Simulation summary

[harmonic transition-state theory on r2SCAN+rVV10//rev-vdW-DF2] ZnI* dissociation to Zn* and I* on the Mo(110) surface (remark: the same calculation in rev-vdW-DF2 missed its lab check on barriers; the path may rise further; the barrier may be far too high, as the path may not begin at the reactant's lowest pose; the path may not begin at the reactant's pose; only an estimate, as no saddle converged): log10(k_rev/s⁻¹) at 300 °C, per site at unit coverages = 2.1